Simulation summary

## Si: silicon with 1 C, 1 N and 2 H added, and 1 Si removed, in charge state −1, structure ffc6dd
PBEsol results
energy from the start: -1.33 eV

## HfO2: monoclinic HfO2 with 1 Al added, and 1 Hf and 2 O removed, in charge state +1, structure e8f67c
PBEsol results
energy from the start: -0.10 eV

## defect complex in CdTe formed by adding 1 As and 3 Se and removing 3 Te (charge state +1, configuration 054291)
PBEsol results
energy from the start: 0.43 eV

## Al2O3: the α-Al2O3(0001) surface with 2 Cl and 2 H added, and 1 O removed, structure a94b56
PBEsol results
energy from the start: -0.08 eV